Calculated properties

## SrLaPt8B2 (P6/mmm)
DFT-r2SCAN results
lightness in the CIE L*a*b* color space: 78
CIELAB red-green coordinate a*: 3
CIELAB yellow-blue coordinate b*: 4
CIELAB chroma: 5